Simulation summary

Within anisotropic Eliashberg theory in r2SCAN, SnAuLi (P6₃/mmc) is found to have an anisotropic Eliashberg T_c (r2SCAN) of 1.7 K. Within anisotropic Eliashberg theory in r2SCAN, Al₃Li (I4/mmm) is found to have an anisotropic Eliashberg T_c (r2SCAN) of 1.7 K. Ra3Au2 (R-3m) was studied in anisotropic Eliashberg theory in r2SCAN, where its anisotropic Eliashberg T_c (r2SCAN) equals 0.0 K.